crystal, symmetry, case, theory, energy above the lower-energy structure in the trial report (BEEF-vdW) [meV per atom]
CmNiSi3, "I4mm, No. 107", compare: structure, BEEF-vdW against the same structure, 19